BaGe2Ru2 [Fddd, no. 70], V_Ge⁰, 30 atoms per supercell; hybrid DFT (HSE06); density of states within about 0.4 eV of the Fermi level 0.255 states/eV per atom
PdSSe [P3m1, no. 156], Cl_S, 1 out of 9; TASK; density of states within about 0.4 eV of the Fermi level 0.355 states/eV per atom
GeMn2 [I4/mmm, no. 139], Fe_Mn (12-fold site), 25% Fe-doped; hybrid DFT (HSE06); density of states within about 0.4 eV of the Fermi level 0.300 states/eV per atom; spin polarisation near the Fermi level 0.88 %; net spin moment of the cell 14.82 μB; largest spin moment on one atom 4.338 μB
Co3Lu [C2/m, no. 12]; DFT (r2SCAN); density of states within about 0.4 eV of the Fermi level 0.835 states/eV per atom; spin polarisation near the Fermi level -56.56 %; largest spin moment on one atom 1.812 μB
Cr4VTe8 [P-3m1], Bi substituting for Te (3-fold site), 1 in 16; MS-B86bl; density of states within about 0.4 eV of the Fermi level 0.481 states/eV per atom; spin polarisation near the Fermi level 43.89 %; largest spin moment on one atom 3.463 μB
AlB2 [P6/mmm], F substituting for B, 1 in 36; DFT-PBEsol; density of states within about 0.4 eV of the Fermi level 0.128 states/eV per atom
Ba3MgO [Pm-3m, no. 221], Zn_Mg, 1 out of 8; hybrid DFT (HSE06); density of states within about 0.4 eV of the Fermi level 0.759 states/eV per atom
SnTa3 [Pm-3n, no. 223]; DFT-PBEsol; density of states within about 0.4 eV of the Fermi level 1.022 states/eV per atom